Calculations on anti-K2NiF4-type Ca4Sb2O with r²SCAN+rVV10 yield an E_above_hull of 0.0 meV/atom, a cohesive energy of the solid of 4.35 eV/atom, a mass density of 3.95 g/cm3 and a spin-orbit-corrected formation energy per atom of -1.880 eV/atom.

With r²SCAN+rVV10 shifted to the HSE06 gap, we obtain for Po2 Ra1 Sr1 in R-3m a n(E ⊥ c) at 589 nm of 2.85 and an index of refraction along c at a wavelength of 589 nm of 2.90.

Calculations on La2ScPd4Sb3 in P-4m2 with DFT (r2SCAN) yield a magnitude of the Sc quadrupole coupling constant of 8.54 MHz and a highest NQR transition frequency for Sc of 1.83 MHz.

Calculations on Li2CaNiF6 in R3 with r²SCAN+U yield an average volume per atom of 11.1 Å³ per atom.

Calculations on the Sr-Ca-Mg-Ga compound SrCa2Mg2Ga2 in R-3m with DFT (r2SCAN) yield a magnitude of the Ca quadrupole coupling constant of 0.135 MHz, a highest NQR transition frequency for Ca of 0.029 MHz, a magnesium electric field gradient (Vzz) of 2.75 ×10²¹ V/m², a Mg quadrupolar asymmetry parameter ηQ of 0.00, a magnitude of the Mg quadrupole coupling constant of 13.2 MHz and a highest NQR transition frequency for Mg of 3.97 MHz.

Calculations on Cs2Au2ZrTe4 (cesium gold zirconium telluride) in C222 with r²SCAN+rVV10 yield an elastic stiffness constant C11 of 53.1 GPa, an elastic stiffness constant C12 of 18.6 GPa, an elastic stiffness constant C13 of 15.5 GPa, an elastic stiffness constant C22 of 34.4 GPa, an elastic stiffness constant C23 of 18.8 GPa and an elastic stiffness constant C33 of 53.4 GPa.

With DFT (r2SCAN), we obtain for the Pd-Ag-Au compound Pd6AgAu in P4/mmm a shear modulus G of 49.7 GPa, a Young's modulus E of 136 GPa, a Poisson's ratio (μ) of 0.36, a mass density of 12.6 g/cm3, a bulk modulus of 166 GPa and an A^U of 1.3.

Calculations on At1 Cs1 O3 in R3m with DFT (r2SCAN) yield an oxygen electric field gradient (Vzz) of 14.2 ×10²¹ V/m², an O quadrupolar asymmetry parameter ηQ of 0.03, a magnitude of the O quadrupole coupling constant of 8.76 MHz and a highest NQR transition frequency for O of 2.63 MHz.

With DFT (r2SCAN), we obtain for the Ta-Cr compound Ta4Cr in I4/m a mean imaginary dielectric constant ε₂ due to interband transitions at wavelengths of 800 to 2500 nm of 44.

Calculations on Ag3 F8 Sb1 in C222 with r²SCAN+rVV10 yield a dE_g/dP of -121 meV/GPa, a calculated hydrostatic deformation potential of the gap (dE_g/dlnV) of 1.69 eV, a calculated derivative of the smallest direct gap with respect to ln V of 1.69 eV and a bulk modulus of 14.0 GPa.

With r²SCAN+rVV10, we obtain for I6 Sb1 Sr1 Tl1 in P312 a formation enthalpy of -0.93 eV/atom.

Calculations on LaIrSi-type BaPtAs with r²SCAN+rVV10 yield an interband ε2 at 0.5 eV of 45, an interband ε2 at 0.75 eV of 39, an interband ε2 at 1 eV of 15, an interband ε2 at 1.25 eV of 10, an interband ε2 at 1.5 eV of 10 and an interband ε2 at 2 eV of 12.